DFT results

formula, theory, remark, result
"Pm-3m LaSn3(110) on Fm-3m KBr(100), fit 2", r2SCAN+rVV10, this method failed a lab check: work of separation, separation work 0.398 J m-2
Fm-3m Li2O(111)/Fm-3m CaS(100), r2SCAN+rVV10 with HSE06 band edges, -, valence band offset of Li2O with respect to CaS -0.729 eV; conduction band offset of Li2O with respect to CaS 2.54 eV